Calculated properties

| formula | symmetry | expt. | functional | remark | formation energy [eV per atom] |
|---|---|---|---|---|---|
| boron nitride | Fmm2, orthorhombic | BN (phase not stated): formation enthalpy = -59.97 kcal/mol (298 K, crystalline, fluorine bomb calorimetry) | PET-MAD-S 1.6 (machine-learned potential) | doubtful: it includes the strain energy of another functional's geometry | -1.41 |